Compound & System & Method & Remark & Trap energy E$_T$ − E$_V$ for the +1/0 transition, with E$_V$ of 4H-SiC [eV] \\
\hline
C DB backed by three Si atoms near the interface of SiO$_2$ with the polar faces of 4H-SiC, interface model 4 & 0.9 Å from the SiO$_2$/4H-SiC(000$\bar{1}$) C-face interface (interface 2), on the 4H-SiC side & TASK & one site in one model; one charge is only metastable; the same calculation in HSE06 failed its lab check & -0.38 \\